When the (100) surface of Ag3CsS2 (space group C2/m) (14.6 Å thick film) is calculated with GGA-PBEsol, the γ_surf is 0.48 J m-2.
When Zn2SSe (space group C2) is calculated with Stillinger-Weber (force field), the volume is 21.5 A^3/atom.